amorphous In-Ga-Zn oxide (In:Ga:Zn = 4:1:1), In atom (bonded to 5 O at 2.06 to 2.30 Å), defect-free, quenched sample 6 | LAK on r²SCAN geometries (remark: such values missed their lab check, which had only other elements; a learned potential made the glass) | C_Q(¹¹⁵In) -288 MHz
substitutional N on an O site near the amorphous Al2O3/amorphous InGaZnO4 interface, 0.6 Å from interface 2 in a-InGaZnO4, coordinated by 1 Al, 1 Ga and 1 In | HISS (remark: one site in one model; shallow levels aren't counted; includes a wider rearrangement of the stack; a more oxidized form may be more stable; its depth differs with its charge) | preferred charge state for a Fermi level at the valence band top of amorphous InGaZnO4 5 e | charge state of lowest formation energy at the conduction band minimum of amorphous InGaZnO4 -1 e
amorphous In-Ga-Zn oxide (In:Ga:Zn = 10:1:1), In atom (bonded to 6 O at 2.13 to 2.27 Å), defect-free, quenched sample 6 | LAK on r²SCAN geometries (remark: such values missed their lab check, which had only other elements; a learned potential made the glass) | C_Q(¹¹⁵In) -128 MHz
wurtzite-phase Al0.67Sc0.33N(0001) layer between two platinum (111) contacts held at the same potential, 8 cation planes, ordered alloy with zigzag chains of the minority cation, fcc Pt strained to the film, abrupt single-domain model, first metal plane of the top electrode replaced by Nb, polarization pointing away from the top interface | PBEsol on r²SCAN+rVV10 geometries (remark: the same calculation in HSE06 missed its lab check; an electrode reconstructed) | n-type SBH (polarization away from the interface) 0.62 eV | n-type Schottky barrier with polarisation pointing towards the interface 1.95 eV | hole barrier height for polarization directed away from the interface 2.30 eV | hole Schottky barrier height with polarization pointing toward the interface 0.97 eV
2H-MoS2 (P63/mmc) containing 2.3×10²¹ cm⁻³ substitutional Zr_Mo defects (12.5% of Mo sites), non-SOC calculation, bulk layered phase, ordered array of charge-neutral dopants, undoped lattice constants from r2SCAN+rVV10 | LAK on r²SCAN+rVV10 geometries (remark: the same calculation in HSE06 missed its lab check) | theoretical change in Eg on adding as many holes to the undoped host in jellium 0.013 eV | Drude effective mass of the pure host with as many valence-band holes on a homogeneous negative background 1.11 m₀ | ħω_p (unscreened, undoped host with jellium background, equal hole density) 2.39 eV
H3O⁺-assisted cleavage of the Ge–N bond in GeF3-NH2 (a model cluster for the oxidized germanium nitride surface) by HF in water, 3 extra explicit H2O, [preassociated etchant] = 1 M, associative mechanism | PBE0-D3(BJ)/SMD//B3LYP-D4 (remark: this method missed its lab check; the change with temperature is unreliable) | log10 of the Eyring rate constant per bond (s⁻¹) at 80 °C and 1 M preassociated etchant -1.6
amorphous indium germanium oxide (In:Ge = 5:1 in atomic ratio) with interstitial hydrogen, 155-atom model no. 1 | HSE06 (relaxed in HSE06) + transition-state theory with r²SCAN prefactors (remark: a learned potential made the glass; the activation energy is too high, to judge by measurements on In-Ga-Zn oxides) | defect diffusivity at 100 °C in charge state +1, as log10(D in cm²/s) -12.5 | defect diffusivity at 200 °C in charge state +1, as log10(D in cm²/s) -10.4 | defect diffusivity at 300 °C in charge state +1, as log10(D in cm²/s) -9.0 | defect diffusivity at 400 °C in charge state +1, as log10(D in cm²/s) -8.0
gaseous ZnMe(NEt2), name: (diethylamido)(methyl)zinc | binary-encounter-Bethe (BEB) theory on G0W0 levels//ωB97X-D3(BJ) (remark: this method missed its lab check) | σ_max (total electron-impact ionization) 20.3 Å²
InGaAs2, recoiling In atom, CuAu-ordered zinc blende structure, bonded to 4 As, 144-atom cell at 0 K, kicked along [0.59 -0.24 1], 47° from pointing at a bonded neighbour, on a line that passes 1.1 Å from the As atom 4.7 Å ahead, one trajectory after a recoil of 13.1 eV | RPBE on r²SCAN geometries (remark: not checked against measurements) | stored energy of the relaxed damage 3.29 eV
Al/Os(0001) (single adatom, B step, triangular microfacet) | r²SCAN+rVV10 | step attachment energy at the ascending step edge, relative to the terrace (negative if bound to the step) -0.735 eV
(101)-oriented alpha-cristobalite SiO2 with 4.9 Q3 Si-OH surface sites per nm², band of the Si-O stretch of OH bonded to Hf and Si (one mode per cell) at the reacting site after the step Hf-O-H* + ZnEt2 → Hf-O-ZnEt* + C2H6 (earlier: HfCl4 binds at O-H and loses Cl as HCl, then H2O replaces the grafted group's Cl with OH, releasing HCl (three times)), cell area 1.6 nm² | r²SCAN+rVV10 (remark: such values missed their lab check in r2SCAN+rVV10; the product may have lower forms) | harmonic frequency ω 849 cm-1 | harmonic band position after H → D exchange 857 cm-1
W_Zn-H complex near the a-HfO2/a-InGaZn4O7 interface, in the amorphous InGaZn4O7, 2.7 Å away from interface 1 | r2SCAN (remark: one site in one model; one charge is only metastable; the glass itself may hold the carrier; includes a wider rearrangement of the stack; an unsure charge correction; its depth differs with its charge; not checked against measurements) | ε(+5/+4) − E_VBM, a-InGaZn4O7 1.69 eV | ε(+4/+3) − E_VBM, a-InGaZn4O7 1.70 eV | ε(+4/+2) − E_VBM, a-InGaZn4O7 1.75 eV
bixbyite indium sesquioxide (#206), pair made of Ga substituting for In and an In monovacancy, 6-fold O-coordinated In site (mean distance 2.18 Å) and 6-fold O-coordinated In site (mean distance 2.19 Å), total magnetic moment 1 μB for q = -2 and 0 μB for q = -3, metastable configuration for q = -2 | DD-r²SCAN (remark: one charge is never the lowest (negative U); the host also self-traps holes; such values missed their lab check) | emission FWHM at 0 K for hole capture in charge state -3 0.44 eV
(111) surface of aluminum, initially bare, with 14.5 oxygen atoms added per square nanometer, recoil ejection of Al from the surface, Al launched straight out along the surface normal, E_recoil = 10.19 eV, 9×Al-Al + 3×Al-O bonds, 0.72 Å under the highest atom, A = 0.83 nm², T = 0 K, one run | r²SCAN molecular dynamics | E_kin,⊥ of the Al atom at 53.35 fs 2.62 eV | E_kin,⊥ of the Al atom at 64.4 fs 1.88 eV | E_kin,⊥ of the Al atom at 81 fs 0.98 eV | E_kin,⊥ of the Al atom at 102 fs 0.73 eV
Si(100)-(2×1), with one F on each dimer atom, etch step F(g) → F (on the site's own Si), with the surface's Ge-Si (the named bond) parted (the first reaction of F• near the Si-Ge back bond of (*Ge)2(*SiF)SiF; Ge in place of two of the site's Si neighbours), 1.18 nm² cell | HSE06-D3(BJ)//r²SCAN+rVV10 (remark: not checked against measurements; its electronic state is in doubt) | reaction energy referenced to the separated reactants -3.62 eV
reaction 4 Zn(C2H5)2(g) + WOF4(g) → W(s) + 4 Zn(C2H5)F(g) + 7/2 C2H4(g) + CO(g) + 3 H2(g) | optB88-vdW//rev-vdW-DF2 (remark: this method missed its lab check, putting depositions too far uphill) | electronic energy of reaction 5.17 eV | Gibbs reaction energy at 200 °C, all gases at 1 bar each 0.15 eV | Gibbs reaction energy at 300 °C, all gases at 1 bar each -0.73 eV | Gibbs reaction energy at 400 °C, all gases at 1 bar each -1.60 eV
heavily doped InSb (F-43m) with 3.12% substitution of In by Zn ([Zn] = 4.5×10²⁰ cm⁻³), r2SCAN+rVV10-optimized lattice of the undoped material, ordered uncharged dopants | r2SCAN (remark: the same calculation in HSE06 missed its lab check) | spin-orbit-induced change in the Drude effective mass of the dopant-free host with the same number of holes in rigid bands 25 %
pristine Cu2O(111), C atom (in CH3O3S; bonded to 3 H and S) of reacted MeSO3H (split into CH3O3S (on Cu) and H (on O)), adsorption density 0.81 nm⁻² | r²SCAN+rVV10 (remark: another termination may be more stable; the surface is metastable, as it has a lower form; includes a rearrangement of the slab; other products may be lower) | C-H bond distance 1.09 angstrom | C-S bond distance 1.76 angstrom | height along the surface normal, measured from the adsorbate-free slab's topmost heavy atom 3.7 angstrom
polar orthorhombic HfO2 (space group Pca2_1) with 3.12% of the cations replaced by Ba and 3.12% by Mo, cell and ions relaxed to zero stress, single Hf30BaMoO64 SQS cell | LDA (remark: not checked against measurements; uncertain, as one strain is very soft) | Hill average of the bulk modulus, KH 215 GPa | GH 108 GPa
amorphous 3:2:1 indium-gallium-zinc oxide, O atom (bonded to 1 In, 1 Ga and 1 Zn; 3.51 Å from the defect) at an O vacancy (charge +2; the missing O was bonded to 1 In and 2 Ga; nearest metals Ga at 1.9 Å, Ga at 2.1 Å, In at 2.1 Å, In at 3.3 Å and Ga at 3.5 Å) | LAK on r²SCAN geometries (remark: such values missed their lab check; a learned potential made the glass; includes a lasting rearrangement of the glass) | ¹⁷O quadrupole coupling C_Q (eQV_zz/h) 3.10 MHz
oxidation of the Si–Ge bond in the SiGe cluster model Si(GeH3)(OH)2-GeH3 by HO2⁻ in water, 4 more waters included explicitly, 1 mol dm⁻³ etchant, oxidation proceeds stepwise | LC-ωPBE-D3(BJ)/SMD//B3LYP-D4 (remark: this method missed its lab check; ωB97M-V's barriers for Ge and SiGe are far above those from measured etch rates) | ΔG‡ at 25 °C (maximum rise in G from the reactants or any prior minimum) 62.7 kJ/mol | log10 k (Eyring, per bond, k in s⁻¹, 25 °C, 1 M etchant) 1.8
a-GaZnO (Ga:Zn = 1:1), Zn atom (bonded to 4 O; 2.47 Å from the defect) at interstitial H (charge -1; as a hydroxyl; nearest metals Ga at 2.4 Å, Zn at 2.5 Å, Zn at 2.5 Å, Ga at 2.8 Å and Ga at 3.0 Å) | HSE06 on r²SCAN geometries (remark: such values missed their lab check; a learned potential made the glass; metals trap two of the electrons) | ⁶⁷Zn quadrupolar coupling constant C_Q -21.6 MHz
IGZO (ZnInGaO4) (#160), Au at an interstitial site | r²SCAN with HSE06 band edges + a hydrogenic model with r²SCAN's band mass (remark: a lower state may be missing; spin-orbit coupling matters here, and is left out; less sure for a partly filled d or f shell; the host's gap may be too narrow) | transition level ε(+1/0) measured from the VBM 3.00 eV | transition level ε(+1/0) measured down from the CBM 0.03 eV
polar orthorhombic (Pca21) Hf0.5Zr0.5O2 with Sc on 12.5% of the cation sites and W on 6.25% of the cation sites, stress-free, one quasi-random Hf13Zr13Sc4W2O64 cell, uniform polarization reversal through the tetragonal structure | PBEsol (remark: the same calculation in r2SCAN+rVV10 missed its lab check; the tetragonal structure is distorted; real films switch at far lower fields) | intrinsic coercive field for forward switching, from the steepest slope of the energy path 13.1 MV/cm | intrinsic Ec from the steepest slope of the path (backward) 10.4 MV/cm
near-interfacial N_i defect in a SiO2/Si3N4 stack, z = 1.2 Å into a-SiO2 (z = 0 at interface 1), nearest bonded atoms 1 N at q = +3 and 3 Si at q = -3, εF = ε_VBM of a-Si3N4, μ set by molecular N2 | HSE06 (remark: one site in one model; includes a wider rearrangement of the stack; the defect moves or rebonds away from this site; not converged with the cell's size; not checked against measurements) | E_f (q = -3) 9.82 eV
a-GaZnO (Ga:Zn = 1:2), O atom (bonded to 1 Ga and 3 Zn; to 1 Ga and 2 Zn without the defect; 3.51 Å from the defect) at interstitial H (charge -1; as a hydroxyl; nearest metals Zn at 2.4 Å, Zn at 2.5 Å, Zn at 2.6 Å, Zn at 2.6 Å and Ga at 3.2 Å) | r2SCAN (remark: such values missed their lab check; a learned potential made the glass; metals trap two of the electrons, and in HSE06 such forms are almost never as stable as charge +1; includes a lasting rearrangement of the glass) | ¹⁷O quadrupole coupling C_Q (eQV_zz/h) -2.36 MHz | η (EFG) 0.66
amorphous Ga-Zn oxide (Ga:Zn = 2:1), O atom (bonded to 2 Ga and 1 Zn; 3.33 Å from the defect) at an O vacancy (charge 0; the missing O was bonded to 2 Ga and 1 Zn; nearest metals Ga at 1.4 Å, Ga at 1.7 Å, Zn at 2.1 Å, Ga at 3.5 Å and Ga at 3.8 Å) | r2SCAN (remark: not checked against measurements; a learned potential made the glass; with the core hole its sign may differ) | ΔEB(O 1s, initial state) with respect to the pristine-film O average 0.36 eV | initial-state chemical shift of the O 1s XPS binding energy from the same atom's defect-free value 0.01 eV
a-TiSi2O6, one Ne atom, guest stationary in the most stable position of one cell, its centre 3.03 Å from the nearest atom of the empty glass, nearest guest–host pair Ne–O at 3.03 Å | r²SCAN+rVV10 (remark: a learned potential made the glass) | highest harmonic frequency of the guest (host atoms fixed) 70 cm-1 | 2nd highest guest harmonic frequency in the frozen-host approximation 30 cm-1
amorphous SiOₓ with x = 1.5 (modelled as Si44O66), reaction Si-O + NH3 → Si-NH2 + H-O of one molecule with one Si-O bond, at one 1.63 Å bond picked for a low product, with the attacked Si bonded to 4 O, and the leaving O to 2 Si at an angle of 153° to the bond | rev-vdW-DF2 on r²SCAN+rVV10 geometries (remark: the same calculation in r2SCAN+rVV10 missed its lab check on reaction energies; the glass is a bond-switching model) | energy change on reaction, starting from the free gas and the gas-free glass (negative when favoured) 0.03 eV
a-ZrSiO4, reaction Zr-O + NH3 → Zr-NH2 + H-O of one molecule with one Zr-O bond, reaction at one typical 2.24 Å bond, where the attacked Zr has 6 O ligands and the departing O binds 1 Si and 2 Zr at 106° and 129° to that bond | transition-state theory on r²SCAN+rVV10 (remark: not checked against measurements; a learned potential made the glass; other bonds change too; may be several orders of magnitude too high; the search is unsure in glasses with a metal; the attacked bond doesn't fully break; no tunnelling or back reaction) | log10 per-bond rate (s⁻¹, equilibrated with 1 bar of gas, 25 °C) -47.3
indium(III) phosphide (InP) (#216), Si_P substitutional defect at a 90° Shockley partial with P core, Burgers vector 1/6⟨112⟩, line along ⟨110⟩, glide plane (111), core structure: glide set, with the double-period reconstruction, one defect per 16.7 Å of line | r2SCAN (remark: not checked against measurements) | bulk defect level (0/-1) above Ev 0.08 eV
baddeleyite-type hafnium dioxide, pair made of Ta substituting for Hf and Zr substituting for Hf, charge -1, spin 1, about C1 symmetry, nucleus: Zr with 7 O at 2.06 to 2.29 Å, part of the defect, 3.33 Å from the atom with the most spin | DD-PBE0 on HSE06 geometries (remark: not checked against measurements) | ⁹¹Zr nuclear quadrupole coupling constant (NQCC) -15.9 MHz